gas-phase dissociative electron attachment e⁻ + Te(NMe2) → Te + NMe2⁻ by r2SCAN-D4//ωB97X-D3(BJ) (remark: not checked against measurements) → thermochemical threshold energy at 0 K 1.39 eV
gas-phase dissociative electron attachment e⁻ + VO(OMe)3 → VO(OMe)2⁻ + OCH3 by r2SCAN-D4//ωB97X-D3(BJ) (remark: not checked against measurements) → thermochemical threshold energy at 0 K 2.91 eV
gas-phase DEA reaction SeH(NCO) + e⁻ → Se(NCO) + H⁻ by r2SCAN-D4//ωB97X-D3(BJ) (remark: not checked against measurements) → thermochemical threshold energy at 0 K 2.25 eV
the gas-phase dissociative ionization e⁻ + SiFCl2Br → SiFClBr + Cl⁺ + 2 e⁻ by ωB97M-V//ωB97X-D3(BJ) (remark: not checked against measurements) → thermochemical threshold energy at 0 K 17.79 eV
the gas-phase dissociative ionization e⁻ + HfI → Hf + I⁺ + 2 e⁻ by CCSD(T)//ωB97X-D3(BJ) (remark: not checked against measurements; includes a large, rough spin-orbit shift; an atom's spin-orbit lowering may be too small) → thermochemical threshold energy at 0 K 13.71 eV
gas-phase ion-pair formation e⁻ + BCl3(NHMe2) → BCl3⁻ + HNMe2⁺ + e⁻ by CCSD(T)//ωB97X-D3(BJ) (remark: not checked against measurements) → thermochemical threshold energy at 0 K 9.22 eV
the gas-phase dissociative ionization e⁻ + TaCl2(OH) → TaCl(OH)⁺ + Cl + 2 e⁻ by CCSD(T)//ωB97X-D3(BJ) (remark: not checked against measurements; a ground state's spin is unsure) → thermochemical threshold energy at 0 K 12.20 eV
Se(NCO)⁻ formation through loss of neutral NCO in DEA to gaseous Se(NCO)2 by ωB97M-V//ωB97X-D3(BJ) (remark: not checked against measurements) → thermochemical threshold energy at 0 K -0.11 eV
dissociative electron attachment to gas-phase GaBrI yielding GaBr⁻ + I by ωB97M-V//ωB97X-D3(BJ) (remark: not checked against measurements) → thermochemical threshold energy at 0 K 0.53 eV
Rh(PF3) + Cl⁺ + 2e⁻ channel in the electron ionization of gas-phase RhCl(PF3) by r2SCAN-D4//ωB97X-D3(BJ) (remark: not checked against measurements; a ground state's spin is unsure) → thermochemical threshold energy at 0 K 16.42 eV
gas-phase dissociative electron attachment e⁻ + SiF(OMe) → Si(OMe)⁻ + F by B2GP-PLYP-D3(BJ)//ωB97X-D3(BJ) (remark: not checked against measurements) → thermochemical threshold energy at 0 K 6.07 eV
gas-phase dissociative electron attachment e⁻ + Rh(Me-amd)(CO) → Rh(CO)⁻ + Me-amd, Me-amd: N,N'-dimethylacetamidinato by ωB97M-V//ωB97X-D3(BJ) (remark: not checked against measurements) → thermochemical threshold energy at 0 K 2.17 eV
dissociative ionization of gas-phase InHCl2 by electron impact to give InHCl⁺ + Cl + 2e⁻ by ωB97M-V//ωB97X-D3(BJ) (remark: not checked against measurements) → thermochemical threshold energy at 0 K 11.31 eV
gas-phase electron-impact dissociative ionization In(NCO)2 + e⁻ → NCO⁺ + In(NCO) + 2e⁻ by CCSD(T)//ωB97X-D3(BJ) (remark: not checked against measurements) → thermochemical threshold energy at 0 K 13.36 eV
the gas-phase dissociative ionization e⁻ + SiClBrI2 → SiBrI2⁺ + Cl + 2 e⁻ by r2SCAN-D4//ωB97X-D3(BJ) (remark: not checked against measurements) → thermochemical threshold energy at 0 K 11.64 eV
dissociative ionization of gas-phase SiH2Br by electron impact to give SiHBr⁺ + H + 2e⁻ by r2SCAN-D4//ωB97X-D3(BJ) (remark: not checked against measurements) → thermochemical threshold energy at 0 K 11.49 eV
gas-phase dissociative ionization e⁻ + Cu(acac)(SMe2) → Cu(SMe2) + acac⁺ (rearranged) + 2 e⁻, acac: acetylacetonato by PBE0-D3(BJ)//ωB97X-D3(BJ) (remark: not checked against measurements) → thermochemical threshold energy at 0 K 12.43 eV
reaction CH2NH2(g) + e⁻ → NH2⁺(g) + CH2(g) + 2e⁻, parent molecule: aminomethyl radical by PBE0-D3(BJ)//ωB97X-D3(BJ) (remark: not checked against measurements) → thermochemical threshold energy at 0 K 15.47 eV
gas-phase DEA reaction COBr2 + e⁻ → CBr2 + O⁻ by r2SCAN-D4//ωB97X-D3(BJ) (remark: not checked against measurements) → thermochemical threshold energy at 0 K 5.90 eV
gas-phase dissociative electron attachment e⁻ + ZnCl(StBu) → ZnCl⁻ + StBu by B2GP-PLYP-D3(BJ)//ωB97X-D3(BJ) (remark: not checked against measurements) → thermochemical threshold energy at 0 K 1.28 eV
gas-phase ion-pair formation e⁻ + i-C4H10 → tBu⁺ + H⁻ + e⁻, parent molecule: isobutane by r2SCAN-D4//ωB97X-D3(BJ) (remark: not checked against measurements) → thermochemical threshold energy at 0 K 9.88 eV
the gas-phase dissociative electron attachment e⁻ + Mo(NtBu)Me2 → Mo(NtBu)Me + CH3⁻ by B2GP-PLYP-D3(BJ)//ωB97X-D3(BJ) (remark: not checked against measurements) → thermochemical threshold energy at 0 K 2.72 eV
gas-phase dissociative ionization e⁻ + ZnCl(NMe2) → ZnCl⁺ + NMe2 + 2 e⁻ by B2GP-PLYP-D3(BJ)//ωB97X-D3(BJ) (remark: not checked against measurements) → thermochemical threshold energy at 0 K 11.77 eV
reaction MoCl(CO)3(g) + e⁻ → MoCl(CO)2⁺(g) + CO(g) + 2e⁻ by PBE0-D3(BJ)//ωB97X-D3(BJ) (remark: not checked against measurements; a ground state's spin is unsure) → thermochemical threshold energy at 0 K 9.91 eV
gas-phase dissociative electron attachment e⁻ + MoO2Cl(NEtMe) → MoOCl(NEtMe)⁻ + O by B2GP-PLYP-D3(BJ)//ωB97X-D3(BJ) (remark: not checked against measurements) → thermochemical threshold energy at 0 K 5.62 eV
dissociative ionization of gas-phase AlFI2 by electron impact to give AlFI⁺ + I + 2e⁻ by ωB97M-V//ωB97X-D3(BJ) (remark: not checked against measurements) → thermochemical threshold energy at 0 K 11.07 eV
gas-phase DEA reaction BrF5 + e⁻ → BrF4 + F⁻ by r2SCAN-D4//ωB97X-D3(BJ) (remark: not checked against measurements) → thermochemical threshold energy at 0 K -0.92 eV
gas-phase dissociative electron attachment e⁻ + nPrNH2 → C2H5 + CH2NH2⁻, parent molecule: propylamine by ωB97M-V//ωB97X-D3(BJ) (remark: not checked against measurements) → thermochemical threshold energy at 0 K 3.95 eV
gas-phase dissociative ionization e⁻ + SiF2(NHtBu) → SiF2⁺ + NHtBu + 2 e⁻ by B2GP-PLYP-D3(BJ)//ωB97X-D3(BJ) (remark: not checked against measurements) → thermochemical threshold energy at 0 K 13.03 eV
the gas-phase dissociative ionization e⁻ + OsS2 → OsS + S⁺ + 2 e⁻ by CCSD(T)//ωB97X-D3(BJ) (remark: not checked against measurements; some of this molecule's thresholds have a large triples correction) → thermochemical threshold energy at 0 K 15.14 eV
dissociative electron attachment to gas-phase OsO2F yielding OsO2⁻ + F by PBE0-D3(BJ)//ωB97X-D3(BJ) (remark: not checked against measurements) → thermochemical threshold energy at 0 K 2.15 eV
gas-phase dissociative ionization e⁻ + i-C3F7CN → CF3CFCN + CF3⁺ + 2 e⁻, parent molecule: heptafluoroisobutyronitrile by r2SCAN-D4//ωB97X-D3(BJ) → thermochemical threshold energy at 0 K 12.12 eV